First-principles data

(101)-oriented alpha-cristobalite SiO2 with 4.9 Q3 Si-OH surface sites per nm², band of the bend of OH bonded to Si (the lower in wavenumber of 2 such; one mode per cell) at the reacting site after the step O-HfI3* + H2S → O-HfI2(SH)* + HI (earlier: HfI4 binds at O-H and loses I as HI), 1.6 nm² surface cell / rev-vdW-DF2 (remark: such values missed their lab check in r2SCAN+rVV10; the product may have lower forms) / vibrational frequency in the harmonic approximation 851 cm-1